Calculations on rhombohedral La₄Ti₃O₁₂(10-14) grown on cubic Si(100) with r2SCAN+rVV10 with HSE06 band edges yield a valence band offset ΔE_v (positive if lower in the substrate) of -3.31 eV and a conduction band offset ΔE_c (positive if lower in the substrate) of 0.0702 eV.
Calculations on diaspore-type GaO₂H with r2SCAN+rVV10 yield a K_0 of 148 GPa.
With r2SCAN+rVV10 with HSE06 band edges, we obtain for monoclinic AlGa₃N₄(010) [wurtzite (11-20)] grown on rhombohedral Sb₂Te₃(0001) a valence band offset ΔE_v (positive if lower in the substrate) of -1.24 eV and a conduction band offset ΔE_c (positive if lower in the substrate) of 2.29 eV.
With r2SCAN+rVV10 with HSE06 band edges, we obtain for tetragonal TaO₂(100) on orthorhombic GeSe(100) (remark: this method failed a lab check: a barrier's change between two metals on one substrate) an electron injection barrier of 0.673 eV and a hole injection barrier of 0.658 eV.
Calculations on a WSSe/CdPSe₃ heterobilayer with r2SCAN+rVV10 yield an interlayer binding energy per unit area of 15.1 meV/Å^2, an interlayer distance d of 3.55 Å and an interface dipole energy of 0.00592 eV.
Calculations on a ScOBr/WSTe heterobilayer with r2SCAN+rVV10 with HSE06 band edges yield a conduction band offset ΔE_c (positive if lower in the bottom layer) of -0.344 eV.
Calculations on the ZnS–GaP heterointerface, strained to GaP (110) with HSE06+SOC yield a valence band offset ΔE_v (positive if lower in the second layer) of -1.07 eV, a theoretical band gap of the first layer of 3.25 eV and a theoretical band gap of the second layer of 2.22 eV. Experiment gives the interface of ZnS with GaP a valence band offset of 0.83 eV (GaP's edge is the higher).
Calculations on a WS₂/In2Se3-oct heterobilayer with r2SCAN+rVV10 with HSE06 band edges (remark: this method failed a lab check: barrier for holes) yield a valence band offset ΔE_v (positive if lower in the top layer) of -0.909 eV.
With r2SCAN+rVV10 with HSE06 band edges, we obtain for monoclinic BiSe₂(100) grown on cubic GaAs(100) a valence band offset ΔE_v (positive if lower in the substrate) of -0.224 eV and a conduction band offset ΔE_c (positive if lower in the substrate) of -0.586 eV.
With DFT-r2SCAN, we obtain for rhombohedral Ga₂SrAs₂O₇ (R32) a net spin moment of 0.0 μB/atom.
Calculations on Cmcm Sr3Sn2O7(100) on Pna21 BiInO3(110) with r2SCAN+rVV10 with HSE06 band edges yield a valence band offset ΔE_v (positive if lower in the substrate) of -0.939 eV and a conduction band offset ΔE_c (positive if lower in the substrate) of -0.648 eV.
With r2SCAN+rVV10 with HSE06 band edges, we obtain for hexagonal Hf(0001) on γ-KNO₃(11-20) (remark: this method failed a lab check: a barrier's change between two metals on one substrate) an electron injection barrier of 0.562 eV and a hole injection barrier of 4.49 eV.
Calculations on cubic PbS(100)/cubic CaS(100) with r2SCAN+rVV10 yield a work of separation of 0.973 J/m2, a shortest distance across the interface of 2.83 Å and an interface dipole potential of 0.270 eV.
With a dielectric-dependent hybrid+SOC, we obtain for β-Al1.5In0.5O3/β-Al0.75In0.25GaO3 on β-Al1.5In0.5O3(−201) a conduction band offset ΔE_c (positive if lower in the first layer) of -0.495 eV, a theoretical band gap of the first layer of 6.11 eV and a theoretical band gap of the second layer of 5.50 eV.
With r2SCAN+rVV10, we obtain for I4mm Pb2ZrTiO6(110) [perovskite (100)] on Pnma CaZrO3(010) a work of separation of 2.87 J/m2, a shortest distance across the interface of 1.92 Å and an interface dipole potential of 1.15 eV.
With r2SCAN+rVV10, we obtain for tetragonal SrHBr(001)/hexagonal MoS₂(0001) a work of separation of 0.217 J/m2, a shortest distance across the interface of 3.41 Å and an interface dipole potential of 0.0311 eV.